Simulation summary

near-interface Si dangling-bond defect backed by one Si and two O in SiO₂ on Si(001) (model 2), 0.9 Å into the amorphous SiO2 from interface 1, total charge 0, reaction: Si-H → bare Si + H on a nearby anion by HISS + transition-state theory with a kT/h prefactor (remark: one path at one site in one model; a route with other bond changes is lower; the same calculation in HSE06 missed its lab check) → log10 of the zero-point-corrected forward rate per second (at 125 °C) -35.2, log10 of the zero-point-corrected forward rate per second (at 400 °C) -15.3, log10 of the zero-point-corrected reverse rate per second (at 125 °C) 0.6, log10 of the zero-point-corrected reverse rate per second (at 400 °C) 5.8
a Si dangling bond (backed by three O) near the interface of SiO2 on Si0.75Ge0.25(001) strained to Si, 3.6 Å into the amorphous SiO2 from interface 2, total charge 0, reaction: Si• + H2 → Si-H + H by r²SCAN+rVV10 + transition-state theory with a kT/h prefactor (remark: one path at one site in one model; the same calculation in HSE06 missed its lab check) → log10 of the zero-point-corrected forward rate per second (at 125 °C) 8.3, log10 of the zero-point-corrected forward rate per second (at 400 °C) 10.4
threefold-coordinated Si with two C and one N neighbours and an unpaired dangling bond, near the nitrided SiO₂/4H-SiC(112̄0) interface, 0.6 Å into the 4H-SiC from interface 1, total charge 0, reaction: Si• + NH3 → Si-NH2 + H by LC-ωPBE + transition-state theory with a kT/h prefactor (remark: one path at one site in one model; the bonds that change differ from those named; not checked against measurements) → log10 of the zero-point-corrected forward rate per second (at 125 °C) -1.3, log10 of the zero-point-corrected forward rate per second (at 400 °C) 4.7, log10 of the zero-point-corrected reverse rate per second (at 125 °C) 5.9, log10 of the zero-point-corrected reverse rate per second (at 400 °C) 9.0